Compound & Symmetry & System & Theory & Remark & Result \\
\hline
zinc-blende GeSi & - & P dopant on a Ge site paired with a Sb dopant on a Si site, ordered alloy phase, net charge 0 & r2SCAN & - & Bader charge of Si (mean over 3 atoms 2.6 Å from the defect's centre) 0.70 e; Bader charge of Ge (mean over 3 atoms 3.8 Å from the defect's centre) -0.33 e; Bader charge of Ge (mean over 2 atoms 3.9 Å from the defect's centre) -0.33 e; Bader charge of Ge (mean over 3 atoms 4.3 Å from the defect's centre) -0.31 e; Bader charge of Si (mean over 3 atoms 4.9 Å from the defect's centre) 0.36 e; Bader charge of Si (one atom 6.3 Å from the defect's centre) 0.36 e \\
monoclinic ZrO2 & P21/c & Y on Zr's site next to Y on Zr's site, charge -1, spin 1/2, about C1 symmetry, nucleus: Y with 7 O at 2.18 to 2.32 Å, part of the defect, 2.27 Å from the atom with the most spin & r2SCAN on HSE06 geometries & this charge is never the stable one & net spin on the atom (in its Voronoi cell) -0.006 electrons \\
bare NiO(100) & - & etch step *OH + *OH → *O + H2O(g) (H2O forming from OH and a neighbouring OH; once the site has reacted with 2 HF), 1.38 nm² cell & rev-vdW-DF2//r2SCAN+rVV10 & not checked against measurements; no Hubbard U; other bonds change too; the initial surface may have a lower form; the reference surface relaxed to a lower form & reaction energy (to the separated products, at the best site found) 1.01 eV \\
bare Cu(100) & - & ordered monolayer of the carboxylic acid C7HF5O2 (R-COOH → RCOO* + ½ H2, R = pentafluorophenyl), 2.63 molecules per nm², 1 per cell & rev-vdW-DF2 & this kind of calculation missed its lab check; such tilts were far too large & tilt of the tails from the surface normal 56 degrees \\
dissociation of adsorbed AlI3 into adsorbed AlI2 and adsorbed I on the Al-terminated (110) surface of Al3Ti precovered with 6.4 I per nm² & - & in-plane cell area 1.4 nm² & r2SCAN+rVV10//rev-vdW-DF2 & the same calculation in rev-vdW-DF2 missed its lab check on clean surfaces' barriers; the layer has a lower arrangement that the search missed; the surface itself rearranges; the layer rearranges into a higher form than its reference, and a lower one may exist; only an estimate, as no saddle converged & energy of the transition state relative to the gas-phase reactant 1.53 eV; energy of the transition state less that on the clean surface, both relative to the gas 4.00 eV \\
gas-phase protolysis Pt(CH3)2CpCl + HCl → Pt(CH3)CpCl2 + CH4 & - & - & ωB97M-V//ωB97X-D3(BJ) & this method missed its lab check on activation energies & transition-state enthalpy at 298 K (relative to the separated reactants, singlet path, step 2 of 2) 134.7 kJ/mol \\
first transition state in the aqueous oxidation of the Si-Si bond of SiF-Si at a corner of a ten-atom cage cut from silicon and capped with H, as on a (111) face (a cluster model of silicon) by H2O2 with HCl & - & 3 further explicit waters, etchant at 1 mol/L, its parts already together, multistep oxidation; at this point: Si-O forms and H transfer & ωB97M-V/SMD//B3LYP-D4 & - & Si-Si Wiberg bond order (bond to the leaving group) 0.91; intrinsic atomic orbital charge on the central Si 0.75 e; intrinsic atomic orbital charge on the leaving Si 0.17 e; Si-O Wiberg bond order (forming bond) 0.32 \\
dissociation of adsorbed SiBrN(CH3)2 into adsorbed SiN(CH3)2 and Br on Mo/Si-terminated tetragonal MoSi2(110) & - & - & rev-vdW-DF2 & the saddle has no imaginary mode on a rigid slab & Si-Br distance in the transition state (breaking bond) 2.89 Å; net Bader charge on the adsorbate in the transition state -0.28 e; zero-point correction to the forward barrier -0.05 eV \\
wurtzite GaN & P63mc & In on Ga's site next to Li on Ga's site, charge -1, spin 1/2, about Cs symmetry & PBEsol on HSE06 geometries & - & net spin on all the Ga atoms 0.00 electrons; net spin on all the In atoms 0.01 electrons; net spin on all the Li atoms 0.02 electrons; net spin on all the N atoms 0.98 electrons \\
a-Si3N4 with 4.3 NH2/nm² and 4.3 NH/nm² & - & etch step (*N)3Si(NH2) + HCl(g) → (*N)3SiCl + NH3(g) (HCl replacing NH2), surface Si with pre-reaction bonds to N of 1.73, 1.73, 1.79 and 1.79 Å, of which the 1.73 Å one breaks, lateral cell area 1.16 nm² & HSE06-D3(BJ)//r2SCAN+rVV10 & r2SCAN+rVV10 missed its lab check on barriers; a higher saddle may lie on the way; its edge-sharing tetrahedra may be unusually reactive; one patch of a glass that a learned potential made; one site of one small amorphous model; the saddle covers only a later part of the step; the surface is metastable, as it has a lower form & transition-state energy (relative to the separated reactants) -0.16 eV \\
tetragonal Al3Ru2 & I4/mmm & Os2Al3 structure, sheared on the (001) plane in the [010] direction, all other stresses zero & r2SCAN & - & distance between the Ru-Al neighbours that the load stretches most (at 0% shear strain) 2.648 Å; distance between the Ru-Al neighbours that the load stretches most (at 1.4% shear strain) 2.666 Å; distance between the Ru-Al neighbours that the load stretches most (at 3.5% shear strain) 2.694 Å; distance between the Ru-Al neighbours that the load stretches most (at 7% shear strain) 2.745 Å; distance between the Ru-Al neighbours that the load stretches most (at 10.5% shear strain) 2.802 Å; distance between the Ru-Al neighbours that the load stretches most (at 14% shear strain) 2.866 Å \\
reaction Ni(Me-amd)2(g) + 4 HCOOH(g) → Ni(s) + 4 HCN(g) + 8 CO(g) + 11 H2(g) & - & Me-amd: N,N'-dimethylacetamidinate & rev-vdW-DF2 & this method missed its lab check, putting depositions too far uphill & electronic reaction energy 16.55 eV; reaction free energy with each gas at 1 bar (200 °C) 1.79 eV; reaction free energy with each gas at 1 bar (300 °C) -0.67 eV; reaction free energy with each gas at 1 bar (400 °C) -3.15 eV \\
the gas-phase ligand exchange MoO2I2 + TiCl4 → MoO2ClI + TiCl3I & - & - & transition-state theory with Eckart tunneling on PBE0-D3(BJ)//ωB97X-D3(BJ) & not checked against measurements & log10 of the rate constant in cm³ molecule⁻¹ s⁻¹ (100 °C, high-pressure limit) -19.4; log10 of the rate constant in cm³ molecule⁻¹ s⁻¹ (200 °C, high-pressure limit) -18.6; log10 of the rate constant in cm³ molecule⁻¹ s⁻¹ (300 °C, high-pressure limit) -18.0; log10 of the rate constant in cm³ molecule⁻¹ s⁻¹ (400 °C, high-pressure limit) -17.7 \\
amorphous phase of In-Ga-Zn-O with 1:2:1 cation stoichiometry & - & Ga atom (bonded to 5 O; 3.65 Å from the defect) at an O vacancy holding one H (charge -1; as H on metal; the missing O was bonded to 1 In and 2 Ga; nearest metals Ga at 1.9 Å, In at 2.0 Å, Ga at 2.5 Å, Zn at 2.7 Å and In at 3.1 Å) & HSE06 on r2SCAN geometries & such values missed their lab check; a learned potential made the glass; metals trap two of the electrons, and in HSE06 such forms are almost never as stable as charge +1; includes a lasting rearrangement of the glass & quadrupole coupling C_Q of ⁷¹Ga -9.4 MHz \\
aqueous [Ce(C7H3NO4)(H2O)6]⁺ & - & capped square antiprismatic, doublet, ligand bound by 2 carboxyl O and 1 ring N; ligand, in any protonation state: dipicolinate & ωB97M-V/SMD//B3LYP-D4 with 12 explicit outer waters & - & total intrinsic atomic orbital charge on the outer waters 0.16 e \\
zinc-blende CdTe & F-43m & Cl on Te's site, in the growth that favours it most, with chemical potentials relative to the elements of -2.14 eV for Cl and -1.03 eV for Te & r2SCAN+rVV10 with HSE06 band edges & not checked against measurements & formation energy with Fermi level at valence band top (charge +1) -0.34 eV; formation energy with Fermi level at valence band top (charge -1) 2.88 eV; formation energy with Fermi level in mid gap 0.44 eV \\
orthorhombic HfO2 & Pca21 & Al dopant on a Hf site paired with a Ti dopant on a Hf site, charge 0, spin 1/2, about C1 symmetry, nucleus: O with 1 Ti at 1.84 Å and 2 Hf at 2.23 to 2.37 Å, 2.76 Å from the atom with the most spin & HSE06 & a lower, rearranged state exists; the electron may be partly the host's own & net p spin on the atom (in its PAW sphere) 0.029 electrons \\
TaC & Fm-3m & In on C's site, rich limits set by the pure elements or spontaneous vacancies, ignoring other compounds & optB86b-vdW on r2SCAN geometries & not checked against measurements & solution energy (Ta-rich, In from bulk In) 7.63 eV; solution energy (C-rich, In from bulk In) 8.22 eV \\
cubic Ni3Si & Pm-3m & Cr dopant on a Si site, chemical potentials bounded by the elemental phases or spontaneous vacancy formation, competing compounds not considered & PBEsol on r2SCAN geometries & not checked against measurements & solution energy (Ni-rich, Cr from bulk Cr) 0.33 eV; solution energy (Si-rich, Cr from bulk Cr) 2.44 eV \\
orthorhombic S3Sb2 & - & F interstitial & r2SCAN+rVV10 & - & distance from the F atom to its nearest neighbour, Sb (charge +1) 2.01 Å \\
bare Rh(111) & - & band of the symmetric Rh-C stretch of CH3 bonded to two Rh (one mode per cell) at the reacting site after the step AlMe3 → AlMe2* + Me*, 1.0 nm² cell & PBEsol & the product may have lower forms & mean length of the stretching bonds 2.119 Å \\
Ge(100)-(2×1), with one OH and one H on each dimer, and every OH on the same side of the row & - & reacted HfCp(NMe2)3 (turned into C11H24HfN3 (with H from the slab, on O)), coverage 0.78 per nm² & r2SCAN on r2SCAN+rVV10 geometries & other products may be lower & shift of the vacuum level by the adsorbate (relative to the adsorbate-free surface) -0.54 eV \\
vitreous Y2O3 & - & reaction Y-O + HCl → Y-Cl + H-O of one molecule with one Y-O bond, breaking one 2.32 Å bond, chosen for its low saddle-point energy, between an attacked Y with 6 O ligands and a leaving O linking 3 Y at 96° and 131° to the bond & PBE0-D3(BJ) on r2SCAN+rVV10 geometries & the same calculation in r2SCAN+rVV10 missed its lab check on reaction energies; a learned potential made the glass; other bonds change too; the search is unsure in glasses with a metal; the molecule falls apart with no barrier & reaction energy (from the free gas and the empty glass, negative if favourable) -1.62 eV \\
O interstitial in amorphous In-Ga-Zn-O (In:Ga:Zn = 5:1:6) & - & site that relaxes to a peroxide ion in charge state 0, with one O bonded to two Zn at 1.97 and 1.99 Å and the second O to two In at 2.15 and 2.24 Å & HSE06 (relaxed in HSE06) & a learned potential made the glass; not checked against measurements, and a related check on crystals missed; one site in one model; includes a lasting rearrangement of the glass & transition level above valence band (0/-2) 1.65 eV \\
chd adsorbed on Ru(0001) precovered with 0.6 cymene per nm² & - & 1.59 nm² cell, chd: 1,3-cyclohexadiene, cymene: p-cymene & rev-vdW-DF2 & this method missed its lab check on clean surfaces & adsorption energy (negative if bound) -2.17 eV \\
SiO2(101) surface in the α-cristobalite phase with a silanol number of 4.9 OH/nm² (single silanols) & - & etch step (*NH)2(*O)SiF + H(g) → (*NH)2SiHF + *O• (H• breaking the Si-O back bond, from the Si side; NH in place of two of the site's O neighbours), simulation cell of 1.63 nm² & rev-vdW-DF2//r2SCAN+rVV10 & r2SCAN+rVV10 missed its lab check on barriers; a lower path may exist; semilocal DFT tends to lower or remove radicals' barriers; the saddle may be that of another motion & activation barrier (from the adsorbed state) 1.98 eV; transition-state energy (relative to the separated reactants) 1.89 eV; reverse barrier (from the adsorbed state) 1.15 eV; overall barrier (largest rise from any state to a later one) 1.98 eV \\
beta-Ga2O3 & C2/m & Li on Ga's site next to interstitial H, charge 0, spin 1/2, on the Ga site with 4 O at a mean 1.84 Å, about C1 symmetry, nucleus: Ga with 4 O at 1.82 to 1.89 Å, 1.89 Å from the atom with the most spin & PBEsol on HSE06 geometries & - & net spin on the atom (in its Voronoi cell) -0.004 electrons \\
Si(100)-(2×1) with Br-saturated dimers (1 Br on each dimer Si) & - & one impact of a neutral 5 eV F atom, impinging along the normal, aimed 0.1 Å from the highest Si, with the line 0.77 Å from an Br atom 2.1 Å over the top and 0.10 Å from an Si atom in the top level, surface at 0 K, at maximum projectile force & r2SCAN+rVV10 on r2SCAN geometries & not checked against measurements; one trajectory, not a mean & potential energy (relative to the slab at rest and the projectile far away) 2.73 eV \\
fluorinated ZnO(10-10) in the wurtzite structure, 11.9×10¹⁴ F/cm² & - & ligand transfer F* + SiH4 → H* + SiH3F, which hands H to a top Zn atom (originally bonded to 4 F and 1 O), surface area of 1.34 nm² per cell & r2SCAN+rVV10 & the surface is metastable, as it has a lower form & Bader charge of the reacting Zn atom at the transition state 1.32 e; Bader charge of the reacting F atom at the transition state -0.85 e; Bader charge of the reacting Si atom at the transition state 2.87 e; Bader charge of the reacting H atom at the transition state -0.55 e \\
aqueous conversion of [Cd(C6H5O7)(OH)(H2O)]²⁻ (roughly trigonal bipyramidal, singlet, ligand bound by 1 alcohol OH and 2 carboxyl O, protonated at coordinated alcohol O) to [Cd(C6H5O7)(OH)]²⁻ (tetrahedral, singlet, ligand bound by 1 alcohol OH and 2 carboxyl O, protonated at coordinated alcohol O) & - & balanced by liquid water; ligand, in any protonation state: citrate & LC-ωPBE-D3(BJ)/SMD//B3LYP-D4 with no outer waters & not checked against measurements & standard Gibbs energy change at 25 °C -7.0 kJ/mol \\
MgZnSe2 & P-4m2 & Pd on Mg's site, an ordered alloy, with the pure elements as reservoirs & rev-vdW-DF2 with HSE06 band edges & not checked against measurements & formation energy with Fermi level in mid gap 3.62 eV; most stable charge with Fermi level in mid gap 0.00 e \\
ZnInGaO4 & R3m & Mn on Zn's site, ordered model, charge +1, 4 unpaired electrons, no free-carrier scattering, averaged over directions & r2SCAN + T-matrix and Boltzmann transport & this method missed its lab check on dopants that give free carriers; the defect's scattering is probably a little low; leaves out scattering by the defect's spin or reorientation; the real, disordered material conducts heat much less well & lattice thermal conductivity at 300 K (1e17 defects/cm³) 24.0 W/(m K); lattice thermal conductivity at 300 K (1e18 defects/cm³) 24.0 W/(m K); lattice thermal conductivity at 300 K (1e19 defects/cm³) 23.7 W/(m K); lattice thermal conductivity at 300 K (1e20 defects/cm³) 21.8 W/(m K); lattice thermal conductivity at 300 K (1e21 defects/cm³) 15.1 W/(m K) \\